First-principles data

formula; space group; system; method; interatomic distance of the most elongated Ga-Sb neighbor pair at 0% applied biaxial strain [angstrom]; interatomic distance of the most elongated Ga-Sb neighbor pair at 0.8% applied biaxial strain [angstrom]; interatomic distance of the most elongated Ga-Sb neighbor pair at 2% applied biaxial strain [angstrom]; interatomic distance of the most elongated Ga-Sb neighbor pair at 4% applied biaxial strain [angstrom]; interatomic distance of the most elongated Ga-Sb neighbor pair at 6% applied biaxial strain [angstrom]; interatomic distance of the most elongated Ga-Sb neighbor pair at 8% applied biaxial strain [angstrom]
GaSb (gallium antimonide); F-43m; under equibiaxial tensile strain in the (111) plane, relaxed along the normal; DFT-r2SCAN; 2.657; 2.671; 2.693; 2.731; 2.770; 2.810